First-principles data

At the PBE0-D3(BJ)/SMD//B3LYP-D4 level, the aqueous cleavage of the W-N bond of WO2(OH)-NHWO2OH (a cluster model of the oxidised surface of a nitride of W) by acid hydrolysis with H3O⁺ (3 further explicit waters, etchant at 1 mol/L, hydrolysis) (remark: this method missed its lab check; the metal has fewer neighbors than in many solids, so may react far more easily than its film; the metal may hold too few waters; ωB97M-V's barriers on metals are below measured ones; forms with a further bridge, which can be much lower, were left out) shows a Gibbs free energy barrier at 25 °C (largest rise from the reactants or any preceding minimum) of 37.4 kJ/mol and a base-10 logarithm of the per-bond Eyring rate in s⁻¹ at 25 °C and an etchant concentration of 1 mol L⁻¹ of 6.2.

According to LC-ωPBE-D3(BJ)/SMD//B3LYP-D4, H3O⁺-mediated Sc–N bond hydrolysis in ScF2(H2O)–NHSc(OH)2(H2O) (ScN cluster model) in aqueous solution (microsolvated by 3 additional H2O, c(etchant) = 1 mol/L, bond hydrolysis) (remark: this method missed its lab check; the metal has fewer neighbors than in many solids, so may react far more easily than its film; the metal may hold too few waters; ωB97M-V's barriers on metals are below measured ones; forms with a further bridge, which can be much lower, were left out) has a Gibbs free energy barrier at 25 °C (largest rise from the reactants or any preceding minimum) of 56.7 kJ/mol and a base-10 logarithm of the per-bond Eyring rate in s⁻¹ at 25 °C and an etchant concentration of 1 mol L⁻¹ of 2.9.